Computed values

## Zn3Te2Se (Cc)
a learned potential, at 300 K with vibrations, on a structure that the potential relaxed and DFT didn't results
V(300 K) from an ML potential including phonons: 26.37 Å³ per atom

## W7Mo24Pt (Fm-3m)
a learned potential, at 300 K with vibrations, on a structure that the potential relaxed and DFT didn't results
V(300 K) from an ML potential including phonons: 15.64 Å³ per atom